First-principles data

Compound, Symmetry, Theory, Remark, Mixing energy relative to Al and Ag in the Fm-3m structure [meV/atom]
AgAl, No. 123, r2SCAN, doubtful: it includes the strain energy of another functional's geometry, 30.20